{"formula": "Zr3Fe4Sb2", "sg": "No. 189", "case": "uniaxial [11-20] strain of +4.5%", "xc": "PW91", "remark": "doubtful: the average over energy may be far from the value at the Fermi level itself, and can even change the other way", "mean density of states in a window of roughly ±0.2 eV centred on E_F [states/eV per atom]": 0.805}
{"formula": "CO2", "sg": "No. 119", "xc": "PBEsol+D3(BJ)", "remark": "doubtful", "average electron effective mass [m₀]": 1.33}
{"formula": "Mo3RuNi2Si3", "sg": "P3m1", "xc": "DFT (PBE)", "a [Å]": 3.955, "lattice parameter c [Å]": 10.11, "mass density [g/cm³]": 7.165, "mean nearest-neighbour (NN) spacing [Å]": 2.403, "distance from ruthenium to the closest atom in its first coordination shell [Å]": 2.431, "maximum first-shell Ru–neighbour separation r_max [Å]": 2.570}
{"formula": "Ge2Sb2S5", "sg": "No. 8", "xc": "DFT (PBEsol)", "volume per atom [A^3/atom]": 22.8}
{"formula": "HfMo2N3", "sg": "Immm", "xc": "DFT (LDA)", "mean density of states in a window of roughly ±0.2 eV centred on E_F [states/eV per atom]": 0.456}
{"formula": "ordered ZrSe1.5S1.5", "case": "2D sheet", "xc": "MACE-MPA-0 (machine-learned potential)", "wavenumber of the lowest-lying optical phonon at the Brillouin zone centre (negative if imaginary) [cm-1]": 41.16}
{"formula": "In2GaAlP4", "sg": "P-4m2", "case": "+0.5% biaxial strain in the (001) plane", "xc": "GLLB-SC", "average electron effective mass [m₀]": 0.16}
{"formula": "ordered Sc0.25Ga0.25Al0.5N", "sg": "No. 6", "xc": "DFT (PBEsol)", "remark": "without LO-TO splitting", "highest Γ-point phonon frequency [cm-1]": 713}
{"formula": "ordered InP0.5As0.5", "sg": "No. 156", "xc": "DFT (PBEsol)", "volume per atom [A^3/atom]": 26.7}
{"formula": "NaBS2", "sg": "No. 160", "xc": "HSE06@PBE", "calculated band gap E_g [eV]": 1.50}
{"formula": "chalcopyrite CuInSe2", "case": "(001) biaxial strain, ε = -1%", "experiment": "unstrained CuInSe2 (chalcopyrite, I-42d): a = 5.789, c = 11.612 Å (298 K), density 5.77 g/cm³", "xc": "DFT (PBE)", "a [Å]": 5.811, "lattice parameter c [Å]": 11.96, "mass density [g/cm³]": 5.533, "mean nearest-neighbour (NN) spacing [Å]": 2.494, "distance from selenium to the closest atom in its first coordination shell [Å]": 2.443, "maximum first-shell Se–neighbour separation r_max [Å]": 2.647}
{"formula": "Ga5AlAs6", "sg": "No. 156", "case": "(0001) biaxial strain, ε = +1.2%", "xc": "PW91", "average electron effective mass [m₀]": 0.03}
{"formula": "MgCdZnSe3", "sg": "P3m1", "case": "on the lattice of MgCdZnS3", "xc": "DFT (PBEsol)", "hole effective mass (harmonic mean over directions) [m₀]": 0.309}
{"formula": "MoB4", "sg": "No. 71", "xc": "DFT (PBE)", "mean density of states in a window of roughly ±0.2 eV centred on E_F [states/eV per atom]": 0.084}
{"formula": "TaNbC", "sg": "No. 164", "case": "(11-20) biaxial strain, ε = +0.75%", "xc": "PET-OMat-S (machine-learned potential)", "remark": "without LO-TO splitting", "highest Γ-point phonon frequency [cm-1]": 629}
{"formula": "TiCoNiSi6", "sg": "No. 156", "case": "uniaxial [11-20] strain of -1%", "xc": "DFT (PBE)", "average strain perpendicular to the loading direction [%]": 0.336}